{"compound": "LaF3 surface with (0001) orientation", "system": "ligand transfer F* + Zn(CH3)2 → CH3* + ZnF(CH3), which hands CH3 to a top La atom (originally bonded to 9 F), 1.33 nm² cell", "method": "r2SCAN+rVV10", "remark": "this method missed its lab check on barriers; a lower path may exist", "activation energy from the adsorbed state [eV]": 1.96, "transition-state energy relative to the separated reactants [eV]": 1.19, "reverse barrier from the adsorbed products [eV]": 0.31}